Calculated properties

r2SCAN shifted to the HSE06 gap + spin-orbit coupling run on orthorhombic BiSrO₂Cl [Cmcm] finished: n∞ = 2.00, ion-clamped dielectric constant = 3.99, index of refraction n for 589 nm light = 2.05, double refraction at long wavelengths = 0.135, birefringence Δn at 589 nm = 0.153, Vd = 25